- trigonal CaMg₂S₃ (calcium magnesium sulfide) (No. 164): DFT (r2SCAN) mean LO phonon frequency ω_LO 47 meV
- trigonal Ca₂MgS₃ (calcium magnesium sulfide) (No. 164): DFT (r2SCAN) mean LO phonon frequency ω_LO 45 meV
- monoclinic Ba3 Ca2 Ge2 N6 (No. 15): DFT (r2SCAN) mean LO phonon frequency ω_LO 44 meV
- distorted antiperovskite Ca₃AsN: DFT (r2SCAN) mean LO phonon frequency ω_LO 39 meV
- monoclinic Ge1 O6 Si2 (No. 15): DFT (r2SCAN) mean LO phonon frequency ω_LO 87 meV
- orthorhombic Ba1 Cu1 S1 Te2 Y1 (No. 63): r2SCAN+rVV10 and r2SCAN mean LO phonon frequency ω_LO 24 meV
- orthorhombic SrGa₂S₄ (strontium gallium sulfide) (No. 66): DFT (r2SCAN) mean LO phonon frequency ω_LO 33 meV
- rhombohedral ordered Mg₀.₅Hg₀.₅S (No. 160): DFT (r2SCAN) mean LO phonon frequency ω_LO 29 meV
- orthorhombic LaAgO₃ (lanthanum silver oxide) (No. 57): DFT (r2SCAN) mean LO phonon frequency ω_LO 46 meV
- BaSr3Ge2 (Pmc21): DFT (r2SCAN) mean LO phonon frequency ω_LO 16 meV
- trigonal BaMg₂BiSb (barium magnesium bismuth antimonide) (No. 156): r2SCAN+rVV10 and r2SCAN mean LO phonon frequency ω_LO 21 meV
- monoclinic CuTaO₃ (copper tantalum oxide) (No. 12): DFT (r2SCAN) mean LO phonon frequency ω_LO 71 meV
- orthorhombic Ag2 Ca1 S4 Si1 (No. 23): DFT (r2SCAN) mean LO phonon frequency ω_LO 25 meV
- hexagonal Mo1 Se6 Te2 W3 (No. 187): r2SCAN+rVV10 and r2SCAN mean LO phonon frequency ω_LO 31 meV
- tetragonal In₂AlSb₃ (indium aluminum antimonide) (No. 119): r2SCAN+rVV10 and r2SCAN mean LO phonon frequency ω_LO 25 meV
- triclinic As1 In3 Se6 (No. 2): r2SCAN+rVV10 and r2SCAN mean LO phonon frequency ω_LO 21 meV
- orthorhombic La₄Bi₂S₉ (lanthanum bismuth sulfide) (No. 62): r2SCAN+rVV10 and r2SCAN mean LO phonon frequency ω_LO 33 meV
- orthorhombic SrLaInO₄ (strontium lanthanum indium oxide) (No. 29): DFT (r2SCAN) mean LO phonon frequency ω_LO 59 meV
- monoclinic BiAuO₂ (bismuth gold oxide) (No. 11): DFT (r2SCAN) mean LO phonon frequency ω_LO 31 meV
- tetragonal As3 F1 Sr5 (No. 140): r2SCAN+rVV10 and r2SCAN mean LO phonon frequency ω_LO 20 meV
- CuAl2AsSe2 (I-4m2): DFT (r2SCAN) mean LO phonon frequency ω_LO 42 meV
- tetragonal Sr₂GaTaO₆ (strontium gallium tantalum oxide) (No. 87): DFT (r2SCAN) mean LO phonon frequency ω_LO 72 meV
- LiSrBi (Pnma): r2SCAN+rVV10 and r2SCAN mean LO phonon frequency ω_LO 18 meV
- orthorhombic TlCl (thallium chloride) (No. 63): r2SCAN+rVV10 and r2SCAN mean LO phonon frequency ω_LO 21 meV